Computed values

crystal, case, functional, remark, result
Ru(0001) with 4.0×10¹⁴ cm⁻² F adsorbed on the terrace, "etch step *RuO + *F → RuOF(g) (the Ru is an adatom, and takes F from the terrace), cell area 1.01 nm²", r2SCAN+rVV10, not checked against measurements; a structure isn't fully relaxed, "energy change of the surface reaction up to the adsorbed products, without desorption 0.00 eV; energy of reaction forming the adsorbed product, lowest-energy structure found -0.57 eV"
clean Mo(110), "reaction MoOCl4 → MoOCl3* + Cl* at a full inhibitor layer of acetic acid (bound by AcOH → C2H3O* + O* + ½ H2; 3.9 per nm²), supercell area of 1.54 nm²", rev-vdW-DF2//r2SCAN+rVV10, not checked against measurements; other bonds change too, "reaction energy with the products still adsorbed, referenced to the separated reactants -2.93 eV"